Within LDA (rigid bands), H|Si5|H at +1.5% strain with 12×10¹² holes per cm² is found to have a bandgap Stark shift of -47 meV, a gate electrode voltage of -1.40 V and a capacitive effective thickness of 1.84 nm.
Within PBEsol, Si: the Si(001) surface with 2 P, 1 Si and 1 H added, structure 295bf4 is found to have an E_rel (start = 0) of -2.07 eV.